Computed values

Task: estimate the r2SCAN ΔSCF result for an interstitial iridium atom in 4H-SiC (4H polytype, charge +3, atom: Ir with 6 C at 2.18 to 2.21 Å and 6 Si at 2.20 to 2.69 Å, part of the defect) (remark: such values missed their lab check, which had only other elements; the frozen core may make Ir's shifts too large).
Answer: core-level Ir 4f binding-energy shift (relative to Ir on Si's site at charge +1) 1.57 eV, initial-state part of the Ir 4f shift (relative to Ir on Si's site at charge +1) 1.55 eV and final-state (screening) part of the Ir 4f shift (relative to Ir on Si's site at charge +1) 0.02 eV